Calculated properties

When a surface W atom (bonded to O and 10 W, and to In of the adsorbate; 1.2 Å below the adsorbate-free surface's top heavy atom; one of 2 alike) beside the adsorbed product of the step InMe3 → InMe2* + Me* on W(110), with half a layer of O in threefold hollows (2×1) (coverage 0.88 per nm²) is calculated with r2SCAN+rVV10 (remark: the product may have lower forms), the internuclear distance of the tungsten-oxygen bond is 2.08 Å, the min. W-W bond distance is 2.64 Å, the longest W–W bond is 3.22 Å and the tungsten–indium bond distance to the adsorbate is 3.15 Å.